{"compound": "BiSbSeTe2", "space_group": "R-3m", "system": "sheet, 2 layers", "method": "r2SCAN+D4", "ionization potential (IP) [eV]": 5.21}
{"compound": "CaNbGe", "space_group": "I4/mmm, no. 139", "method": "DFT (PBEsol)", "calculated bandgap [eV]": 0.00}
{"compound": "ZrTiSiGe", "space_group": "Pm, no. 6", "system": "point defect V_{Si}^{0} (next to 2 Ge, 3 Ti and 4 Zr), pure-element reservoirs, 32-atom supercell", "method": "DFT (PBEsol)", "E_form [eV]": 2.52}
{"compound": "CsTl2NbTe3Se", "space_group": "Cm, no. 8", "method": "PET-OMat-S (machine-learned potential)", "polycrystalline shear wave velocity [km/s]": 0.997, "θD from elastic constants [K]": 96.84}
{"compound": "In2Ga2S3Te3", "system": "freestanding sheet", "method": "SCAN+rVV10", "remark": "doubtful", "ionization potential (IP) [eV]": 5.18}
{"compound": "InSe", "space_group": "P-1, no. 2", "method": "SevenNet-0+D3(BJ) (machine-learned potential)", "remark": "doubtful: it relaxed to a cell whose proportions differ from the given one's by over 8%", "mean atomic volume [Å^3/atom]": 25.5}
{"compound": "Ag5Te2Se", "space_group": "C2/c, no. 15", "system": "(010)-oriented surface, 13.4 Å thick", "method": "HSE03", "electron work function [eV]": 5.45}
{"compound": "MgZn3C4N8", "space_group": "C2", "method": "HSE06 hybrid DFT", "average distance d_avg from Zn to the 4 nearest atoms [Å]": 2.025, "average distance d_avg from Mg to the 4 nearest atoms [Å]": 2.054}
{"compound": "beta-Al2TiO5", "space_group": "Cmcm, no. 63", "system": "point defect P_{Al}, site fraction 1/12", "method": "BEEF-vdW", "remark": "doubtful: it includes the strain energy of another functional's geometry", "substitution energy E_sub [eV]": 5.08}
{"compound": "MgZr3N", "space_group": "Cmcm, no. 63", "system": "point defect Zr_{Mg}^{0}, pure-element reservoirs, 30-atom supercell", "method": "HSE06 hybrid DFT", "remark": "doubtful: it includes the strain energy of another functional's geometry", "E_form [eV]": 0.30}
{"compound": "Ti4In9Hg", "space_group": "Pm, no. 6", "system": "middle pair", "method": "HSE06 hybrid DFT", "remark": "doubtful: the average over energy may be far from the value at the Fermi level itself, and can even change the other way", "density of states N(E) averaged over approximately EF ± 0.4 eV [states/eV per atom]": 0.540}
{"compound": "Ga4AlN2As3", "space_group": "R3m, no. 160", "system": "(11-20)-oriented surface, 7.3 Å thick", "method": "HSE06 hybrid DFT", "calculated smallest direct gap [eV]": 1.809}
{"compound": "ScMo2Fe9", "space_group": "R-3m, no. 166", "system": "point defect V_{Mo}^{0}, calculated in a cell of 36 atoms", "method": "vdW-DF2", "density of states N(E) averaged over approximately EF ± 0.4 eV [states/eV per atom]": 1.294, "spin polarization P close to the Fermi level [%]": -1.77, "net spin magnetic moment per cell [μ_B]": 29.2, "maximum site-projected spin moment [μ_B]": 1.613}
{"compound": "ZnTe", "space_group": "R-3m", "system": "sheet, 3 layers", "method": "r2SCAN+D3(BJ)", "ionization potential (IP) [eV]": 5.26, "experiment": "ZnTe (cubic): ionisation energy = 5.76 eV (298 K, photoelectric threshold)"}
{"compound": "CaNiCu4", "space_group": "P-6m2, no. 187", "method": "HSE06 hybrid DFT", "bulk modulus K [GPa]": 93}
{"compound": "CdHgZn2Se4", "space_group": "P1, no. 1", "system": "point defect V_{Hg}^{0}, calculated in a cell of 32 atoms", "method": "r2SCAN meta-GGA", "mean outward displacement of first-shell atoms from the defect site [Å]": -0.274, "max. displacement of host atoms [Å]": 0.361}
{"compound": "YRuSn2", "system": "slab cut parallel to the (001) plane, roughly 11 angstroms thick, using the ordered phase's crystallographic axes, outermost tin atoms replaced by gallium", "method": "r2SCAN meta-GGA", "electron work function [eV]": 4.34}
{"compound": "RbTmO2", "space_group": "R-3m, no. 166", "method": "mBEEF", "maximum site-projected spin moment [μ_B]": 1.935}
{"compound": "MgCd3Zn2O6", "space_group": "R3, no. 146", "system": "point defect Al_{Mg}, site fraction 1/4", "method": "MACE-MPA-0 (machine-learned potential)", "substitution energy E_sub [eV]": -1.28}
{"compound": "CaWO4", "space_group": "C2/c", "system": "Ta substituting for W, 1 in 4", "method": "mBJ", "net spin magnetic moment per cell [μ_B]": 1, "maximum site-projected spin moment [μ_B]": 0.412}
{"compound": "MgAl2O4", "space_group": "I41/amd, no. 141", "system": "point defect Sb_{Al}, site fraction 1/8", "method": "DD-PBE0", "calculated maximum bandgap in the neighbourhood of the Fermi energy [eV]": 4.287, "calculated energy of the lowest unoccupied state relative to the highest occupied state [eV]": 4.287}
{"compound": "CaLaCuTe3", "space_group": "P21/m, no. 11", "method": "r2SCAN meta-GGA", "mean atomic volume [Å^3/atom]": 32.1}
{"compound": "HfMnIrRh", "space_group": "F-43m", "system": "neutral Hf-on-Rh antisite, 32-atom cell", "method": "BEEF-vdW", "density of states N(E) averaged over approximately EF ± 0.4 eV [states/eV per atom]": 0.510, "spin polarization P close to the Fermi level [%]": -5.41, "net spin magnetic moment per cell [μ_B]": 34.43, "maximum site-projected spin moment [μ_B]": 3.776}
{"compound": "HfRhCoGa", "space_group": "F-43m, no. 216", "method": "MS0", "density of states N(E) averaged over approximately EF ± 0.2 eV [states/eV per atom]": 0.281, "mean magnitude of the group velocity on the Fermi surface [10⁵ m/s]": 4.800, "spin polarization P close to the Fermi level [%]": 93.48, "maximum site-projected spin moment [μ_B]": 1.273}
{"compound": "K3Ag2F7", "space_group": "Ccce, no. 68", "system": "point defect Au_{Ag}, site fraction 1/4", "method": "vdW-DF2", "remark": "doubtful: it includes the strain energy of another functional's geometry", "substitution energy E_sub [eV]": 1.10}
{"compound": "CaNi2", "space_group": "P63/mmc", "system": "(10-10) surface, 8.6 Å film", "method": "r2SCAN meta-GGA", "surface formation energy [J m-2]": 1.09}
{"compound": "Al7N2As5", "space_group": "Cm", "method": "r2SCANh", "calculated maximum bandgap in the neighbourhood of the Fermi energy [eV]": 0.549, "calculated energy of the lowest unoccupied state relative to the highest occupied state [eV]": 0.549}
{"compound": "Sc2TaNbO8", "space_group": "Immm, no. 71", "method": "DFT (PBEsol)", "mean atomic volume [Å^3/atom]": 11.8}
{"compound": "Hf3S5Te", "space_group": "P31m, no. 157", "system": "point defect Te_{S}^{0} (site 1 of 2), calculated in a cell of 27 atoms", "method": "rVV10", "calculated maximum bandgap in the neighbourhood of the Fermi energy [eV]": 0.429, "calculated energy of the lowest unoccupied state relative to the highest occupied state [eV]": 0.429}
{"compound": "ZrIr2Pt", "space_group": "P4/mmm", "system": "neutral Pt-on-Ir antisite, 32-atom cell, from the pure elements", "method": "PET-OMAD-S (machine-learned potential)", "E_form [eV]": -0.46}
{"compound": "Fe2CoSn3", "space_group": "Cmmm, no. 65", "method": "DFT (PBEsol)", "unit-cell edge length a [Å]": 5.109, "unit cell dimension b [Å]": 9.247, "length of lattice vector c [Å]": 4.263, "ρ_calc [g/cm^3]": 8.687, "mean nearest-neighbor separation [Å]": 2.573, "average distance d_avg from Co to the 10 nearest atoms [Å]": 2.611}
{"compound": "BaInP", "space_group": "Pnma, no. 62", "system": "(100)-oriented surface, 7.6 Å thick", "method": "r2SCAN meta-GGA", "calculated bandgap [eV]": 0.00}